At the r2SCAN+rVV10 with HSE06 band edges level, the P6/mmm LaGa2(10-12)/I4/mmm BaO2(001) interface (remark: this method failed a lab check: a barrier's change between two metals on one substrate) shows an E_c − E_F at the interface of 0.66 eV and an E_F − E_v at the interface of 3.19 eV.